First-principles data

HfVS4, sheet, -0.8% uniaxial strain in its plane, at right angles to a shortest lattice vector by GGA-PBE -> magnetic moment 0.17 Bohr magnetons per atom
KScBr<sub>4</sub> (Cmmm) by GGA-PBE (remark: doubtful) -> electron effective mass m* 1.83 m0
CuCrGeO4 (P6222) by PBE+U -> cell volume per atom 16.9 A^3/atom
BaCaTi<sub>2</sub>O<sub>6</sub> (Amm2) by SevenNet-0 (machine-learned potential) -> formation energy from the elements -3.13 eV per atom
Sn<sub>3</sub>C<sub>2</sub>Ge (P3m1) by PET-OMat-S (machine-learned potential) -> cell volume per atom 20.3 A^3/atom
Ta<sub>3</sub>NbC<sub>4</sub> (C2/m), uniaxial [001] strain of +1%, laterally clamped by r²SCAN -> mean NN distance 2.235 Å, shortest bond length from Nb to its first coordination sphere 2.255 Å, distance from niobium to the furthest atom in its first coordination sphere 2.267 Å
BaB<sub>2</sub>ZrO<sub>6</sub> (R-3), biaxial ε<sub>∥</sub> = +1%, (0001) plane by GGA-PBEsol -> out-of-plane strain normal to (0001) -1.512 %
B<sub>2</sub>NAs (C2/m) by GFN1-xTB (tight binding) -> cell volume per atom 10.2 A^3/atom